First-principles data

According to r2SCAN meta-GGA, BaF2 (Fm-3m) (fluorite-type structure, in tension along [100], other stresses relaxed) (remark: not checked against measurements; approximate; only a few wavevectors were tested) has a soft-phonon-limited theoretical strength (true stress) of 12.8 GPa and an engineering strain at which the crystal first becomes unstable in tension of 17.3 %. At the r2SCAN meta-GGA level, ZnCu (Pm-3m) (stretched along [111], otherwise unconstrained) (remark: not checked against measurements; approximate; only a few wavevectors were tested) shows an elastic-instability-limited theoretical strength (true stress) of 7.02 GPa and an engineering strain at which the crystal first becomes unstable in tension of 3.5 %. At the r2SCAN meta-GGA level, Si2N2O (disilicon dinitride oxide) (Cmc21) (sinoite, cell setting a > b > c, stretched along [100] with the remaining stresses relaxed) (remark: not checked against measurements; approximate; only a few wavevectors were tested) shows a soft-phonon-limited theoretical strength (true stress) of 69.3 GPa and an engineering strain at which the crystal first becomes unstable in tension of 27.6 %. According to r2SCAN meta-GGA, BP (F-43m) (in tension along [100], other stresses relaxed) (remark: not checked against measurements; approximate; only a few wavevectors were tested) has an elastic-instability-limited theoretical strength (true stress) of 70.4 GPa and an engineering strain at which the crystal first becomes unstable in tension of 29.5 %.